| formula | symmetry | case | functional | remark | result |
|---|---|---|---|---|---|
| free-standing (111) slab of polar orthorhombic (Pca21) HfO2 with 8 cation layers | - | polar c axis, F⁻ adsorption on the positive face and F-for-O substitution on the negative face, 1 of each per 45 Å² surface cell | PBEsol on r²SCAN+rVV10 geometries | not checked against measurements | specific surface energy (mean of both faces, relative to the crystal and free HF and H2O at 0 K) 0.8 J/m2; total energy referenced to the monoclinic (P21/c) bulk crystal and isolated HF and H2O at T = 0 K 208.3 meV per cation; bulk energy of the parent phase with respect to monoclinic P21/c bulk 60.0 meV per cation; surface charge-pair formation energy E_f with respect to the clean film (per pair, HF in, H2O out, favorable if negative) -3.844 eV; vacuum level (VL) offset of the +P face with respect to the −P face 0.76 eV |
| m-ZrO2 (111) slab in vacuum (P21/c, 3 cation layers) | - | 4 O per face in a 49 Å² surface unit cell, each replaced with 2 F | PBEsol on r²SCAN+rVV10 geometries | not checked against measurements | specific surface energy (mean of both faces, relative to the crystal and free HF and H2O at 0 K) -0.7 J/m2; total energy referenced to the monoclinic (P21/c) bulk crystal and isolated HF and H2O at T = 0 K -377.4 meV per cation; total-energy change per oxygen atom of the bare film replaced by 2 F, with uptake of HF and release of H2O (exothermic if negative) -1.542 eV; absolute difference in E_vac between the top and bottom surfaces 0.00 eV |
| Pbcn Hf0.5Zr0.5O2 (011) slab in vacuum (3 cation layers) | - | indexing cell: 4.9 × 5.7 × 5.2 Å, cation order: alternating Hf/Zr planes, adsorbates: none | LDA on r²SCAN+rVV10 geometries | not checked against measurements; it may have no barrier to the lower form; only metastable | specific surface energy (mean of both faces) 2.0 J/m2; energy with respect to the bulk monoclinic (P21/c) phase 1746.6 meV per cation; absolute difference in E_vac between the top and bottom surfaces 0.41 eV |
| freestanding anatase (I41/amd) TiO2 (110) slab with 10 cation layers | - | without adsorbed species | one-shot HSE06 on r²SCAN+rVV10 orbitals and geometries | not checked against measurements | specific surface energy (mean of both faces) 1.2 J/m2 |
| iridium silicide IrSi | Pnma | (101) surface, outer planes as cut: Ir2/Si/Si/Si at depths of 0.0/0.2/0.7/1.7 Å, axes: 5.6 × 3.3 × 6.3 Å | optB88-vdW//rev-vdW-DF2 | not checked against measurements | specific surface energy 2.3 J/m2 |
| 6-cation-layer α-Al2O3(01-12) slab (corundum, R-3c) in vacuum | - | hkl relative to a 4.8 Å × 4.8 Å × 13.0 Å cell, unpassivated | LDA on r²SCAN+rVV10 geometries | not checked against measurements | specific surface energy (mean of both faces) 2.0 J/m2; energy relative to the bulk α (corundum, R-3c) phase 515.5 meV per cation; absolute difference in E_vac between the top and bottom surfaces 0.01 eV |
| titanium nitride TiN | Fm-3m | (100) surface, without surface reconstruction | LDA on rescaled PBEsol geometries | not checked against measurements | specific surface energy 1.7 J/m2 |
| a free-standing (0001) film of 12 cation layers cut from layered hexagonal (P63/mmc) AlN | - | indexed on a 3.3 × 3.3 × 4.1 Å cell, bare | HSE06 on r²SCAN+rVV10 geometries | not checked against measurements | specific surface energy (mean of both faces) 0.9 J/m2; total energy minus that of bulk wurtzite (B4, P63mc) 313.8 meV per cation; energy of the crystal that it was cut from relative to the bulk wurtzite (P63mc) phase 227.8 meV per cation; absolute difference in E_vac between the top and bottom surfaces 0.00 eV |
| titanium silicide TiSi2 | Fddd | (113) surface, outer planes as cut: Ti/Si/Si/Si at depths of 0.0/0.2/0.8/1.0 Å, axes: 4.8 × 8.3 × 8.5 Å | RPBE//rev-vdW-DF2 | not checked against measurements | specific surface energy 2.1 J/m2 |
| TiSi | Pnma | (101) surface, outer planes as cut: Ti/Ti/TiSi/Si at depths of 0.0/0.4/1.4/1.8 Å, axes: 6.5 × 3.6 × 5.0 Å | r²SCAN+rVV10//rev-vdW-DF2 | not checked against measurements | specific surface energy (at mid-range chemical potentials) 3.2 J/m2 |